First-principles data

## C12H12BIN2O3 (P-1)
r²SCAN+rVV10 results
avg. Bader charge (C): 0.13 e
avg. Bader charge (H): 0.24 e
avg. Bader charge (B): 2.30 e
avg. Bader charge (O): -1.39 e
avg. Bader charge (N): -1.33 e
avg. Bader charge (I): 0.08 e